Within rev-vdW-DF2//r²SCAN+rVV10, the reaction Hf(OtBu)4 → Hf(OtBu)3* + OtBu* (Hf(OtBu)4 = tetrakis(tert-butoxo)hafnium) at a full inhibitor layer of butylphosphonic acid (bound by BuPO3H2 → PC4H10O3* + ½ H2; 5.4 per nm²) on bare Cu(111) surface (simulation cell cross-section 1.48 nm²) (remark: not checked against measurements; a structure isn't fully relaxed; a surface atom is drawn up, over an unknown barrier; from a constrained structure, not a true saddle; its electronic state is in doubt) is found to have a transition-state energy relative to the separated reactants of 3.62 eV, an Ea from the adsorbed state of 4.14 eV and an increase in TS energy caused by the inhibitor, relative to the uninhibited surface, each at its best site of 3.97 eV. Within r²SCAN+rVV10, the reaction [CH3O3S]* + Ru(EtCp)2 → EtCp* + [CH3O3S]Ru(EtCp)* (Ru(EtCp)2 = bis(ethylcyclopentadienyl)ruthenium) at a full inhibitor layer of methanesulfonic acid (bound by MeSO3H → CH3SO3* + ½ H2; 5.7 per nm²) on bare Ru(0001) surface (simulation cell cross-section 1.57 nm²) (remark: not checked against measurements; a surface atom is drawn up, over an unknown barrier; an inhibitor lifts off the surface, over an unknown barrier; from a constrained structure, not a true saddle; includes a rearrangement of the surface) is found to have a transition-state energy relative to the separated reactants of 7.21 eV and an Ea from the adsorbed state of 8.05 eV.